According to r²SCAN, alpha-ZrSi has a magnetization M of 0.00 μB/atom.
According to phonons at Γ and the response to a field (r2SCAN+rVV10), the bismuth scandium sulfide Bi3ScS6 (R-3, rhombohedral) has an ε_static as supplied to AMSET of 33.4 and an effective PO phonon energy ħω_PO of 30 meV.
At the r²SCAN level, BaInO (Pmma) shows a shear modulus μ of 21 GPa and a modulus of elasticity of 56 GPa.
At the r2SCAN, without spin-orbit coupling, over all directions level, Sr3AgHBrF3 (Imm2, orthorhombic) shows an average electron effective mass of 0.75 m_e.
According to r2SCAN+rVV10, the (102) surface of ZnIn2Te4 (I-4) has a specific surface energy of 0.51 J m⁻².
According to r2SCAN+U, Ca2AgNi2(AsO4)3 (P2_1/c, monoclinic) has a magnetization M of 0.00 μB/atom.
At the r2SCAN+rVV10 level, Tl2CaSiO4 (C222_1, orthorhombic) shows a cell volume per atom of 17.6 Å^3/atom.
According to HSE06, Ga3Rh5O12 (R3) has a calculated E_g^dir of 3.23 eV.
According to r2SCAN, averaged at 300 K, over all directions, MgZn2NF3 (P4/mmm, tetragonal) has a mean hole effective mass m_h* of 0.85 m_e.
At the HSE06 level, the magnesium tin nitride MgSnN2 (Pbam, orthorhombic) shows a cell volume per atom of 14.1 Å^3/atom.
At the r²SCAN level, the cesium barium tin iodide Cs12BaSn5I12 (P3m1, trigonal) shows an enthalpy of formation of -1.46 eV per atom.
According to derived from AMSET without the carriers' screening of phonons (r2SCAN's bands fitted to HSE06's, with spin-orbit coupling), and from the phonons' Boltzmann equation (r2SCAN), the mercury cadmium zinc antimonide HgCd2ZnSb4 (Pc, monoclinic) has a p-type zT_max at 600 K with κ_lat extrapolated from 300 K of 1.74.